Computed values

bare W(110) surface, reaction Ta(NMe2)5 → Ta(NMe2)4* + NMe2* (Ta(NMe2)5 = pentakis(dimethylamido)tantalum) at a full inhibitor layer of butanethiol (bound by BuSH → C4H9* + S* + ½ H2; 2.7 per nm²), 1.48 nm² cell by r²SCAN+rVV10 (remark: an unconfirmed saddle; the inhibitors move aside, over an unknown barrier) => Bader charge of the reacting W atom at the transition state 0.38 e, Bader charge of the reacting Ta atom at the transition state 2.54 e, Bader charge of the reacting N atom at the transition state -1.15 e